DFT results

According to rev-vdW-DF2, *SiCH3 → *CH3 + *Si over Ni(111) (remark: this method missed its lab check) has a barrier height from the adsorbed reactant to the transition state of 1.38 eV. At the B2GP-PLYP-D3(BJ)//ωB97X-D3(BJ) level, the gas-phase dissociative ionization e⁻ + HNEtMe → NEtMe⁺ (rearranged) + H + 2 e⁻ (parent molecule: ethylmethylamine) (remark: this method's mean absolute error is over its lab check's limit) shows a thermochemical threshold Eth(0 K) of 9.03 eV. According to HSE06+rVV10 on r2SCAN+rVV10 geometries, one Mo atom on a substrate-free 1T-TiS2 single layer with an isolated S vacancy in the upper atomic plane of S (remark: the same calculation in r2SCAN+rVV10 missed its lab check) has an E_bind at the most favourable binding site, free-atom reference, positive when bound of 4.01 eV, a penetration transition-state energy vs. free atom of -2.36 eV, an energy at the global minimum site vs. adatom on the pristine sheet of -0.14 eV and an energy difference between the penetration transition state and an adatom on the pristine sheet, positive if the transition state is higher of 1.51 eV. According to RPBE on rescaled rev-vdW-DF2 geometries, Si in place of one Al atom 4.9 Å below the Al/Sc-terminated Al3Sc(111) surface (remark: the same calculation in rev-vdW-DF2 missed its lab check on pure metals) has a substitutional formation energy E_form (Si supplied by solid silicon, Al removed to solid aluminum) of 0.15 eV. According to LAK on r2SCAN geometries, the nearest metal to an H on metal at an O vacancy holding two H (charge +2) in low-density a-InGaZnO4 (ρ = 4.75 g/cm³) (remark: such values missed their lab check; a learned potential made the glass) has a magnitude of the ⁷¹Ga quadrupole coupling constant C_Q, averaged over 6 sites where the metal is Ga of 17.8 MHz, a min abs(C_Q) of ⁷¹Ga for 6 sites with Ga as that atom of 11.2 MHz, a largest absolute ⁷¹Ga NQCC (C_Q) across 6 sites where that atom is Ga of 32.3 MHz and a 1σ spread in the absolute ⁷¹Ga quadrupole coupling constant C_Q across 6 sites where the atom is Ga of 7.9 MHz. According to DLPNO-CCSD(T)/CBS//B3LYP-D4 plus ωB97M-V/SMD solvation with no outer waters, the aqueous equilibrium [Sn(H2O)5]²⁺ + H2PO4⁻ ⇌ [Sn(H2PO4)(H2O)4]⁺ + H2O (ligand, in any protonation state: phosphate) (remark: the same calculation in ωB97M-V/SMD missed its lab check; the method's mean absolute error on like measurements is 9.5 log units) has a log K for binding at 25 °C of 8.5. At the transition-state theory on optB88-vdW//r2SCAN+rVV10 level, tetrakis(dimethylamido)zirconium adsorbed on clean tungsten (110) surface (surface cell area 1.13 nm²) (remark: not checked against measurements) shows a molecular desorption activation energy from the local Arrhenius slope at 250 °C of 3.49 eV, a decadic logarithm of the molecular desorption rate constant in s⁻¹ at 150 °C of -17.4, a decadic logarithm of the molecular desorption rate constant in s⁻¹ at 250 °C of -9.4, a decadic logarithm of the molecular desorption rate constant in s⁻¹ at 350 °C of -4.1 and a decadic logarithm of the molecular desorption rate constant in s⁻¹ at 450 °C of -0.2. At the r2SCAN+rVV10 level, a free-standing (110) film of 10 cation layers cut from zinc blende (F-43m) AlN (orientation referred to a 4.4 Å × 4.4 Å × 4.4 Å cell, 2×2 periodic cell, after adsorption of 3 HF per 54 Å² on each face) (remark: not checked against measurements; sensitive to the arrangement of H; the k-mesh can miss a band edge) shows a mean ionization potential (IP) of the top and bottom surfaces of 7.02 eV, an electron affinity averaged over both surfaces of 3.90 eV and a theoretical electronic band gap (counting any surface states) of 3.12 eV. According to r2SCAN+rVV10//rev-vdW-DF2, CH3CCHC(a) → CH3C(a) + CHC(a), NiSi(111), Ni/Si termination (remark: the same calculation in rev-vdW-DF2 missed its lab check) has a barrier height from the adsorbed reactant to the transition state of 2.09 eV. At the rev-vdW-DF2 level, CHCHCH adsorbed on N/Ti-terminated TiN(100) (remark: this method missed its lab check) shows an E_form using CH4 gas and H2 gas as references of 4.73 eV. According to transition-state theory on ωB97M-V//r2SCAN+rVV10, the reaction O-[C5H13O2Si]* + Hf(MeCp)2Me(OMe) → O-Hf(MeCp)2(OMe)* + [C5H13O2Si]Me (Hf(MeCp)2Me(OMe) = methoxo(methyl)bis(methylcyclopentadienyl)hafnium) at a full inhibitor layer of trimethoxy(propyl)silane (bound by Si(nPr)(OMe)3 + H* → SiC5H13O2* + CH4O; 2.8 per nm²) on amorphous SiO2 surface bearing 4.1 OH groups per nm² (1.45 nm² slab cell, gas phase at 10 Pa) (remark: not checked against measurements; from a constrained structure, not a true saddle; one patch of a glass that a learned potential made; the final products' energy is unknown; the slab has a lower form; with estimated vibrations) has a log10 of the site-normalised net rate (s⁻¹) at 150 °C, parallel reactions not considered of -39.0, a log10 of the site-normalised net rate (s⁻¹) at 250 °C, parallel reactions not considered of -32.2 and a log10 of the site-normalised net rate (s⁻¹) at 350 °C, parallel reactions not considered of -27.7. According to r²SCAN, an O atom (bonded to 1 In, 1 Ga and 1 Zn; 1.62 Å from the defect) at interstitial H (charge -1; as a hydroxyl; nearest metals Zn at 2.3 Å, Zn at 2.3 Å, Ga at 2.5 Å, Ga at 2.8 Å and In at 3.0 Å) in non-crystalline In–Ga–Zn oxide with [In]:[Ga]:[Zn] = 1:1:2 (remark: such values missed their lab check; a learned potential made the glass; metals trap two of the electrons, and in HSE06 such forms are almost never as stable as charge +1) has a ¹⁷O quadrupole coupling constant (C_Q) of 4.65 MHz and a quadrupolar asymmetry of 0.24. According to ωB97X-D3(BJ), gaseous SiH3(Me-amd)⁺ (doublet, rearranged, cation of: (N,N'-dimethylacetamidinato)silane) has a ZPVE of 4.440 eV. According to r²SCAN, a W vacancy in a stack of orthorhombic Hf0.5Zr0.5O2 between W(001) electrodes with 6.0 more O per nm² (electrode plane in contact with the oxide, interface 1, first shell of 2 O + 6 W, defect coverage 7.5×10¹³ cm⁻²) (remark: one site in one model; includes another atom's leaving its site) has a shortest distance across the vacancy, O-O of 2.67 Å. At the vdW-DF2 level, NH3/(2×2)-O/Ru(0001) with a quarter monolayer of hcp-site O (molecular adsorbate, areal density 0.99 nm⁻²) shows a closest bonding distance of adsorbate N to surface Ru of 2.28 Å. At the optB88-vdW//rev-vdW-DF2 level, the reaction CH3CH(CH3)OH* → CH3CH(CH3)O* + H* on Al-terminated Al3Ti(110) (remark: the same calculation in rev-vdW-DF2 missed its lab check) shows a barrier height from the adsorbed reactant to the transition state of 0.59 eV and a transition-state energy relative to the gas-phase reactant of -0.30 eV. At the ωB97X-D3(BJ) level, gaseous Hf(EtCp)(NMe2) (name: (dimethylamido)(ethylcyclopentadienyl)hafnium) shows a ZPVE of 6.053 eV. At the a collision-limit estimate on PBE0-D3(BJ) with Lindemann falloff level, the gas-phase reaction Al(CH3CH(CH2)CH3)2(CH3) → Al(CH3CH(CH2)CH3)2 + CH3 (remark: not checked against measurements) shows an upper-limit log10 k (k in s⁻¹) at 300 °C with 100 Pa of N2 as bath gas of -12.5. At the PBEsol level, perovskite SrTiO3 with 5 Sr replaced by Ba in a supercell of 8 formula units (one fully relaxed SQS supercell, Cm symmetry, apc ≤ bpc ≤ cpc) (remark: not checked against measurements) shows a lattice constant a of 3.951 Å, a cell parameter along the b axis of 3.954 Å, a c of 3.954 Å, a cell volume divided by the number of formula units of 61.78 Å3, an average cation–anion–cation bond angle between linked octahedra of 173.4 ° and a maximum lattice angle deviation from 90° of 0.1 °. According to RPBE//rev-vdW-DF2, the Mo(321) surface reaction step MoOCl4(s) + SiH3(s) → MoOCl3(s) + SiH3Cl(s), with (s) denoting an adsorbed surface species (remark: only an estimate, as no saddle converged; further bonds break past the saddle) has an activation energy Ea (reference: reactants adsorbed separately) of 0.77 eV. According to LAK on r2SCAN geometries, an O atom (bonded to 1 In, 1 Ga and 2 Zn; 3.59 Å from the defect) at an O vacancy holding two H (charge 0; as two H on metals; the missing O was bonded to 1 In, 1 Ga and 2 Zn; nearest metals Ga at 1.8 Å, Zn at 1.8 Å, Zn at 2.5 Å, In at 2.9 Å and Zn at 3.5 Å) in non-crystalline In–Ga–Zn oxide with [In]:[Ga]:[Zn] = 1:3:6 (remark: such values missed their lab check; a learned potential made the glass; includes a lasting rearrangement of the glass) has a ¹⁷O quadrupole coupling constant (C_Q) of 2.97 MHz. At the r2SCAN on HSE06 geometries level, a complex of indium at a substitutional site and zinc at a substitutional site in diamond cubic Si (charge 0, spin 1/2, about Cs symmetry, nucleus: Si with 3 Si at 2.33 to 2.37 Å and 1 Zn at 2.38 Å, with the most spin, mean of 2 alike) (remark: the cell is far too small for this state) shows a net unpaired spin inside the atomic Voronoi polyhedron of 0.088 electrons. At the rev-vdW-DF2 level, CH2NH2 adsorbed at the Ru/Si-terminated (110) face of CsCl-type RuSi shows a q_Bader(ads) of -0.10 e, a ΔΦ upon adsorption (1 adsorbate per 0.97 nm²) of -0.88 eV and a highest harmonic vibrational frequency of the adsorbate of 3432 cm⁻¹. At the scalar-relativistic r2SCAN level, an isolated neutral S–Sb atom pair (spin-polarized (unrestricted), lowest state found) shows a number of excess majority-spin electrons at a distance of 0.25 Å of 1, a number of excess majority-spin electrons at a distance of 0.3 Å of 1, a number of excess majority-spin electrons at a distance of 0.35 Å of 1, a number of excess majority-spin electrons at a distance of 0.4 Å of 1, a number of excess majority-spin electrons at a distance of 0.45 Å of 3 and a number of excess majority-spin electrons at a distance of 0.5 Å of 3.